Calculated properties

* potassium hexabromoiridate(IV) (K₂IrBr₆) [C2/m], neutral missing potassium atom, 36-atom supercell: GGA-PBEsol (remark: doubtful) net spin magnetisation per cell 4.236 Bohr magnetons